ωB97X-D3(BJ) predicts that gaseous Co(allyl)(CO)2⁺ (doublet, cation of: (allyl)dicarbonylcobalt) has a Hirshfeld partial charge on cobalt of 0.26 e, a Hirshfeld charge of the allyl group of 0.34 e, a net Hirshfeld charge of each carbonyl (CO) ligand of 0.20 e, a Hirshfeld spin population on the Co atom of 1.16, a Hirshfeld spin population on the allyl ligand of -0.13 and a Hirshfeld α − β electron population per carbonyl ligand of -0.01.

ωB97X-D3(BJ) predicts that gaseous Co(PF3)2⁻ (singlet, anion of: bis(trifluorophosphine)cobalt) (remark: a ground state's spin is unsure) has a Hirshfeld partial charge on cobalt of -0.23 e and a Hirshfeld charge on each trifluorophosphine ligand of -0.39 e.